Q: What does HSE12s give for the (001) surface of Ra2GeO4 [I4/mmm] (20.0 Å film)?
A: The theoretical band gap is 3.1 eV.

Q: What does r2SCAN+SOC give for Sc₂RhPd [P4/mmm]?
A: The DOS within ~0.2 eV of EF is 0.503 states/eV per atom and the Fermi-surface average of vF is 5.651 10⁵ m/s.

Q: What does optB88-vdW give for Cd substituting for Zn in La2Zn2AsSbO2 [P4mm] (1 in 8) (remark: doubtful: it includes the strain energy of another functional's geometry)?
A: The substitution energy E_sub is 0.2 eV.

Task: estimate the SCAN+rVV10 result for Rb₂VCl₅Br [I4mm].
Answer: DOS within ~0.4 eV of EF 0.320 states/eV per atom, electron spin polarization in an energy window around EF 99.30 % and maximum local spin moment 1.107 μB

Q: What does DFT-r2SCAN give for the Sc₅ZrIn₄(110) surface [P4/mmm] (slab thickness = 4.6 Å)?
A: The surface energy is 1.1 J/m2.

Task: estimate the DFT-PBEsol result for FePt2 [P-62m].
Answer: DOS within ~0.2 eV of EF 0.762 states/eV per atom, electron spin polarization in an energy window around EF -38.21 % and maximum local spin moment 3.090 μB

Q: What does optB88-vdW give for LaYCu₂S₂Te₂ [Pc]?
A: The electron effective mass m* is 0.34 m_0.

Q: What does DFT-PBEsol give for LaY₂ScO₆ [Cm] (remark: without LO-TO splitting)?
A: The highest-frequency Γ mode without LO–TO splitting is 594 1/cm.